Computed values

Calculations on La₂PtO₄ (space group I4/mmm) with PBEsol yield a density of 8.724 g/cm³, a mean distance to the nearest neighbour of 2.215 Å, a lattice constant a of 4.034 Å, a lattice constant c of 12.56 Å and a mean distance from the Pt site to its 4 nearest neighbours of 2.017 Å.